DFT results

1. ordered In0.5Ga0.5S in P63mc, Ga_In[0] center, +1.5% biaxial strain in the (0001) plane, 32-atom supercell: PBE+D3 calculated largest E_g near the Fermi energy 0.743 eV, calculated energy gap between occupied and unoccupied states 0.743 eV
2. ordered Cd0.5Zn0.5Se (11-20) surface in R3m, 10.3-Å-thick slab: DFT (PBEsol) average nearest-neighbor distance 2.460 Å, separation of the film's two opposite outermost atomic planes 8.907 Å, separation of the closest pair of atoms 2.381 Å
3. SnS2 in Fd-3m, Cu_i[0] center, supercell of 24 atoms, under sulfur-rich conditions: PET-OMAD-S (machine-learned potential) ΔE_f -0.7 eV
4. Hf5ZrN6 in P-6m2, Va_Hf[0] center (site 3 of 3), 48-atom simulation cell: DFT (PBE) average outward relaxation of the first-neighbor shell around the defect 0.099 Å, max. displacement of host atoms 0.103 Å
5. YTaO4 (010) surface in P2/c, 16.1-Å-thick slab: DFT (LDA) surface energy σ 1.0 J/m²
6. wurtzite AlN in P63mc: HSE06@PBE calculated VBM–CBM gap 5.7 eV; vs measured: band gap 6.28 eV (hexagonal, 0 K)
7. InScO3 in R3c, Ce_In center, substituted fraction x = 1/8: r²SCAN+rVV10 energy of substitution -4.1 eV
8. BiSb (11-20) surface in R3m, 11.1-Å-thick slab: PET-OMAD-S (machine-learned potential) surface energy σ 0.6 J/m²
9. ZrPtSi in F-43m, (110) surface, 10.7 Å film: GLLB-SC calculated minimum direct energy gap 0.401 eV
10. ordered Mg0.5Zn0.5O in P4/mmm, N_O center (next to 4 Mg and 2 Zn), substituted fraction x = 1/16: DFT (LDA) (remark: doubtful: it includes the strain energy of another functional's geometry) energy of substitution 5.1 eV
11. orthorhombic SiSe2, Se_i[0] center, +1.5% biaxial strain in the (100) plane, 36-atom supercell: PBE0@PBE calculated largest E_g near the Fermi energy 3.057 eV, calculated energy gap between occupied and unoccupied states 3.057 eV; vs measured: undoped SiSe2 (phase not stated): band gap 2.4 eV
12. BeZnO2 in P3m1, (11-20) surface, 5.9 Å film: MACE-MPA-0 (machine-learned potential) surface energy σ 0.6 J/m²
13. ordered Ga0.6Al0.4Sb (100) surface in Imm2, 4.3-Å-thick slab: DFT (r2SCAN) average nearest-neighbor distance 2.609 Å, separation of the film's two opposite outermost atomic planes 2.744 Å, separation of the closest pair of atoms 2.602 Å
14. tarbuttite (HZn2PO5), Cu_Zn center (site 1 of 2), substituted fraction x = 1/8: r²SCAN+rVV10 (remark: doubtful: it includes the strain energy of another functional's geometry) energy of substitution 2.1 eV
15. Ga3BP3Sb in Pmm2: DFT (LDA) a 3.722 Å, unit-cell parameter b 3.771 Å, lattice parameter c 10.84 Å
16. Na2AgSn (10-10) surface in P63/mmc, 12.6-Å-thick slab: DFT (PBE) WF 3.1 eV